Calculated properties

Calculations on Au1 In1 Y1 [No. 189] (r2SCAN-relaxed structure) with HSE06 yield a product ρλ of resistivity and mean free path (constant mean free path, along a) of 66.5 ×10⁻¹⁶ Ω m², a product ρλ of resistivity and mean free path (constant mean free path, along c) of 10.6 ×10⁻¹⁶ Ω m² and a product ρλ of resistivity and mean free path (constant mean free path, from the conductivity's mean over directions) of 24.2 ×10⁻¹⁶ Ω m².

Calculations on a free-standing 1.84 nm thick (110) film of CuAl2 [I4/mcm] (17 atomic layers, both faces Al-terminated and cut 1.35 Å above the next Al layer, with 4.9 O atoms/nm² adsorbed in an ordered layer on the top face, 300 K, current along [1-1-1]) with PBEsol on rescaled r²SCAN geometries (remark: not checked against measurements) yield a ballistic conductance per width of 14.0 G₀/nm, a ballistic conductance per cross-sectional area of 0.587 ×10¹⁵ S/m², a ratio to the bulk's ballistic conductance per area of 0.597, a ratio to the bulk's conductivity (at the same constant relaxation time) of 0.390 and a ratio to the clean film's ballistic conductance (along the same crystal direction) of 0.728.

With rev-vdW-DF2, we obtain for the next CO adsorbed on the (0001) face of ruthenium with an existing adlayer of 7.9 CO/nm² (surface cell area 1.02 nm²) a net Bader charge on the adsorbate of -0.37 e, a work function change on adsorption of 0.21 eV and a highest harmonic wavenumber of the adsorbate of 1764 cm-1.

With RPBE//r²SCAN+rVV10, we obtain for the reaction O-H* + O-Zr(NEtMe)3* → (O)2Zr(NEtMe)2* + HNEtMe (later ligand exchange; following O-H* + Zr(NEtMe)4 → O-Zr(NEtMe)3* + HNEtMe; the grafted Zr is bonded to one O of the surface) on a-SiO2 surface, OH coverage 4.1 nm⁻² (1.45 nm² surface cell) (remark: not checked against measurements; may be largely strain; one patch of a glass that a learned potential made) a reaction energy (to the separated products) of -0.81 eV, a reaction energy (to the adsorbed products, before desorption) of -0.35 eV and a desorption energy of the gaseous product of -0.46 eV.

With r²SCAN+rVV10, we obtain for tetragonal (P42/nmc) HfO2 with In on 6.25% of the cation sites and compensating vacancies on 1.56% of the O sites (clamped to the polar phase's (001) plane at -2% biaxial strain, in its own lowest orientation, one quasi-random Hf30In2O63 cell) (remark: the tetragonal cell is distorted, and is tetragonal only on average) a density of 10.555 g/cm³ and an effective polar phonon frequency of 269 cm-1.

Calculations on the aqueous cleavage of the In-As bond of InCl2(H2O)-AsH2 (a cluster model of InAs) by HBr (3 further explicit waters, etchant at 1 mol/L, its parts already together, a path on which the metal first binds the new group) with ωB97M-V/C-PCM//B3LYP-D4 (remark: this method missed its lab check; the change with temperature is unreliable; the metal has fewer neighbors than in many solids, so may react far more easily than its film; the metal may hold too few waters; ωB97M-V's barriers on metals are below measured ones) yield a log10 of the Eyring rate per bond in s⁻¹ (80 °C, 1 mol/L of preassociated etchant) of 4.5.

Calculations on substitutional silicon on the hafnium site in HfZrO4 (HZO) [No. 7] (atomically ordered alloy, global-minimum geometry for each charge state q) with HSE06 (remark: not checked against measurements) yield a transition level above valence band (0/-1) of 4.92 eV, a pressure coefficient of the transition level's height above the valence band (0/-1) of -22 meV/GPa and a pressure coefficient of the transition level's depth below the conduction band (0/-1) of 33 meV/GPa.

With LAK on r²SCAN geometries, we obtain for a Ga atom (bonded to 5 O at 1.81 to 2.16 Å) in amorphous phase of In-Ga-Zn-O with 2:1:1 cation stoichiometry (pristine, quenched model 7) (remark: such values missed their lab check; a learned potential made the glass) a quadrupole coupling C_Q of ⁷¹Ga of 19.2 MHz.

Calculations on the etch step H(g) → H (on the site's own Si), with the surface's Ge-Si parted (the first reaction of H• near the Si-Si dimer bond of (*Ge)2(*SiH)SiH; Ge in place of two of the site's Si neighbours) on (2×1)-reconstructed Si(100) carrying one H on every dimer atom (1.18 nm² surface cell) with r²SCAN+rVV10 (remark: this method missed its lab check on barriers; another bond may react more easily; no saddle was found; semilocal DFT tends to lower or remove radicals' barriers) yield an activation barrier (from the start of the path) of 0.00 eV.

Calculations on a titanium interstitial in m-hafnium oxide (total magnetic moment 1 μB for q = -1 and 0 μB for q = -2) with HSE06 (remark: such energies were too low in their lab check) yield a vertical photoionization energy (electron release from charge -2) of 0.90 eV.

With RPBE, we obtain for the Σ9 (771)/(-5-57)[1-10] asymmetric tilt grain boundary in rock-salt TiN (remark: not checked against measurements; a lower structure may exist) a work of separation of 2.84 J/m².

Calculations on the gas-phase silylation reaction WO2Cl2 + SiH4 → WO2(SiH3)Cl + HCl with CCSD(T)//ωB97X-D3(BJ) (remark: not checked against measurements) yield a reaction enthalpy at 298 K of 112.9 kJ/mol.

Calculations on an O atom (bonded to 1 In, 2 Ga and 1 Zn; 2.98 Å from the defect) at an O vacancy holding one H (charge -1; as H on metal; the missing O was bonded to 2 In and 1 Ga; nearest metals In at 1.8 Å, Ga at 2.1 Å, In at 2.4 Å, In at 3.5 Å and Ga at 3.5 Å) in non-crystalline InGaZnO4 formed by cooling at 270 kelvin per picosecond with r2SCAN (remark: such values missed their lab check; a learned potential made the glass; it may ionize in a larger cell; metals trap two of the electrons, and in HSE06 such forms are almost never as stable as charge +1) yield a quadrupole coupling C_Q of ¹⁷O of 2.88 MHz and a field-gradient asymmetry η of 0.15.

With HSE06, we obtain for substitutional gallium on the zirconium site in Pb2ZrTiO6 (PZT 50/50) [No. 160] a distance from the Ga atom to its nearest neighbour, O (charge +1) of 1.85 Å, a displacement of the Ga atom from the lattice site (charge +1) of 0.38 Å, a distance from the Ga atom to its nearest neighbour, O (charge -1) of 1.92 Å and a displacement of the Ga atom from the lattice site (charge -1) of 0.10 Å.

Calculations on one In atom on free-standing monolayer 1T-TiS2 with one S vacancy in the upper face with RPBE on r²SCAN+rVV10 geometries (remark: not checked against measurements; a trap on the path costs more to leave) yield a barrier to pass through the sheet from where it lands (from above) of 2.57 eV and a barrier to pass through the sheet from where it lands (from below) of 2.88 eV.

With CCSD(T)//PBE0-D3(BJ), we obtain for the gas-phase reaction LaI3 → LaI2 + I (remark: not checked against measurements) a bond dissociation enthalpy at 298 K of 373.0 kJ/mol.